Calculated properties

Within PBEsol, Sb at the Te position (next to 3 Cd and 1 Zn) in monoclinic CdZn4Se2Te3 (Cm) (site fraction 1/9) (remark: doubtful: the moment doesn't fit the electron count, so bands are partly filled on this k-mesh) is found to have a net spin moment of the cell of 0.556 μB and a largest spin moment on one atom of 0.106 μB.
W at the Se position in β-indium monoselenide (site fraction 1/16) was studied in BEEF-vdW, where its net spin moment of the cell equals 1.995 μB and its largest spin moment on one atom equals 1.363 μB.
A neutral missing In atom (site 2 of 3) in monoclinic CsIn5S8 (C2/m) (28-atom supercell) was studied in r2SCAN, where its net spin moment of the cell equals 1 μB and its largest spin moment on one atom equals 0.338 μB.
A neutral missing Ga atom (site 4 of 4) in monoclinic Ga2AlP3 (Cm) (36-atom supercell) was studied in r2SCAN+D3(BJ) (remark: doubtful: the moment doesn't fit the electron count, so bands are partly filled on this k-mesh), where its net spin moment of the cell equals 2.816 μB and its largest spin moment on one atom equals 0.294 μB.
Within PBEsol, Fe at the Ga position (site 2 of 2) in triclinic InGaBAs3 (P1) (site fraction 1/4) is found to have a net spin moment of the cell of 2.908 μB and a largest spin moment on one atom of 2.303 μB.
Within PBEsol+SOC, Bi substituting for Te (site 1 of 2) in CsLaTe2 (R3m) (1 in 14) (remark: doubtful: the moment doesn't fit the electron count, so bands are partly filled on this k-mesh) is found to have a net spin moment of the cell of 0.588 μB, a largest spin moment on one atom of 0.143 μB and a largest orbital moment on one atom, in size of 0.099 μB.
Within PBEsol, a neutral Fr vacancy in FrAsSe3 (P21) (30-atom cell) (remark: doubtful: the moment doesn't fit the electron count, so bands are partly filled on this k-mesh) is found to have a net spin moment of the cell of 0.662 μB and a largest spin moment on one atom of 0.053 μB.
A neutral missing Po atom in hexagonal FrYPo2 (P6_3/mmc) (32-atom supercell) was studied in PBEsol (remark: doubtful: the moment doesn't fit the electron count, so bands are partly filled on this k-mesh), where its net spin moment of the cell equals 1.091 μB and its largest spin moment on one atom equals 0.096 μB.
Within r2SCAN+D3(BJ)-ATM, a neutral missing P atom (site 2 of 2) in rhombohedral B4P2AsSb (R3m) (72-atom supercell) is found to have a net spin moment of the cell of 1.034 μB and a largest spin moment on one atom of 0.215 μB.
N at the O position (site 2 of 3) in monoclinic GeS2O8 (C2/m) (site fraction 1/24) was studied in LDA, where its net spin moment of the cell equals 1 μB and its largest spin moment on one atom equals 0.286 μB.
Within rMS-RPBEl, Sb at the Sn position in orthorhombic Al2SnO5 (Cmcm) (site fraction 1/6) is found to have a net spin moment of the cell of 0.999 μB and a largest spin moment on one atom of 0.272 μB.
Within MS-B86bl, Pd at the In position in indium phosphide (InP) (site fraction 1/16) (remark: doubtful: the moment doesn't fit the electron count, so bands are partly filled on this k-mesh) is found to have a net spin moment of the cell of 1.889 μB and a largest spin moment on one atom of 0.556 μB.
Cu at the Al position in sapphire (alumina) (site fraction 1/16) was studied in LAK, where its net spin moment of the cell equals 2.003 μB and its largest spin moment on one atom equals 1.023 μB.
A neutral missing O atom (next to 1 Ta and 2 V) in monoclinic VTaO4 (P2/c) (24-atom supercell) was studied in r2SCAN+D3(BJ)-ATM, where its net spin moment of the cell equals 8 μB and its largest spin moment on one atom equals 1.657 μB.
Within N12, Ta at the Bi position in cubic bismuth germanate (Bi4Ge3O12) (I-43d) (site fraction 1/8) (remark: doubtful: the moment doesn't fit the electron count, so bands are partly filled on this k-mesh) is found to have a net spin moment of the cell of 0.522 μB and a largest spin moment on one atom of 0.071 μB.
A neutral missing Ir atom in tetragonal IrCo (I4_1/amd) (36-atom supercell) was studied in BEEF-vdW (remark: doubtful), where its net spin moment of the cell equals 20.1 μB.
Te at the S position (5-fold site) in orthorhombic MnSbS2Cl (Pnma) (site fraction 1/16) was studied in r2SCAN (remark: not the ground state), where its net spin moment of the cell equals 40 μB and its largest spin moment on one atom equals 4.503 μB.
P at the O position in orthorhombic H2MnOCl2 (Pnma) (25% P-doped) was studied in r2SCAN (remark: doubtful: the moment doesn't fit the electron count, so bands are partly filled on this k-mesh), where its net spin moment of the cell equals 20.2 μB and its largest spin moment on one atom equals 4.516 μB.
N substituting for O (next to 2 Cd and 2 Zn) in MgCdZnO3 (P-4m2) (1 in 24) was studied in r2SCAN, where its net spin moment of the cell equals 1 μB and its largest spin moment on one atom equals 0.588 μB.
Within MS-B86bl, a neutral He interstitial defect in trigonal LiRuF6 (P312) (24-atom supercell) is found to have a net spin moment of the cell of 9 μB and a largest spin moment on one atom of 2.125 μB.
Within r2SCAN, Ge at the N position in cubic SiC2N4 (Pn-3m) (site fraction 1/16) is found to have a net spin moment of the cell of 1 μB.
Pd at the Cu position in α-copper gallium oxide (25% Pd-doped) was studied in PBEsol+U, where its net spin moment of the cell equals 1 μB and its largest spin moment on one atom equals 0.381 μB.
A neutral missing Sr atom in tetragonal SrMg2N2 (P4mm) (30-atom supercell) was studied in r2SCAN, where its net spin moment of the cell equals 2 μB and its largest spin moment on one atom equals 0.334 μB.
A neutral H interstitial in LiBaInCl6 (P312) (27-atom cell) was studied in SCAN+rVV10, where its net spin moment of the cell equals 1 μB and its largest spin moment on one atom equals 0.383 μB.
Within r2SCAN, Na substituting for Mo (6-fold site) in β′-MoO3 (P21/c) (1 in 8) is found to have a net spin moment of the cell of 5 μB and a largest spin moment on one atom of 1.372 μB.
P at the C position in orthorhombic NaCN4H3O (Pmma) (site fraction 1/4) was studied in MS-B86bl, where its net spin moment of the cell equals 0.999 μB and its largest spin moment on one atom equals 0.215 μB.
Within r2SCAN, a neutral Al vacancy in Ga3AlN4 (I-42m) (32-atom cell) is found to have a net spin moment of the cell of 3 μB and a largest spin moment on one atom of 0.500 μB.
Si at the Cu position in 2H-YCuO2 (site fraction 1/8) was studied in r2SCAN, where its net spin moment of the cell equals 1 μB and its largest spin moment on one atom equals 0.084 μB.
Cl substituting for S (site 6 of 6) in MgPb3Sn2S6 (P3m1) (1 in 18) was studied in r2SCAN (remark: doubtful: the moment doesn't fit the electron count, so bands are partly filled on this k-mesh), where its net spin moment of the cell equals 0.625 μB and its largest spin moment on one atom equals 0.029 μB.
Within LAK, a neutral Cr-on-Mg antisite in orthorhombic MgScCrS4 (Imma) (28-atom supercell) is found to have a net spin moment of the cell of 16 μB and a largest spin moment on one atom of 3.559 μB.
Within r2SCAN, Ti at the Zr position in cubic Sr2ZrAlO6 (Fm-3m) (site fraction 1/4) (remark: doubtful) is found to have a net spin moment of the cell of 3.409 μB.
A neutral missing As atom (site 6 of 8) in rhombohedral In3AlAs4 (R3m) (48-atom supercell) was studied in r2SCAN+D3(BJ)-ATM (remark: doubtful), where its net spin moment of the cell equals 0.333 μB and its largest spin moment on one atom equals 0.045 μB.